We ran optB86b-vdW on Ge₂PbSnTe₆ in P312 and found that its ΔE_f is -0.1 eV per atom. When AuCu3O2 in P2 is calculated with LDA+U, the atomic volume is 13 Å³ per atom. We ran DFT-PBEsol on Ti2Co3Al in Cmmm and found that its net spin moment is 0.3 Bohr magnetons per atom. We ran r²SCANh on Ca₂LaNbO₆ in R3 (+2% biaxial strain in (0001), no Poisson relaxation) and found that its calculated electronic band gap is 5.0 eV.